First-principles data

amorphous SiO2 with 4.1 OH per nm², reaction MoF6 → MoF5* + F* at a full inhibitor layer of butylphosphonic acid (bound by BuPO3H2 + OH* → PC4H10O3* + H2O; 3.4 per nm²), 1.45 nm² cell, gas at 10 Pa by transition-state theory on HSE06-D3(BJ)//r2SCAN+rVV10 (remark: not checked against measurements; an unconfirmed saddle; one patch of a glass that a learned potential made; the slab has a lower form; with estimated vibrations) → lg(k/s⁻¹) for the reaction starting from the adsorbed state, 400 °C -0.2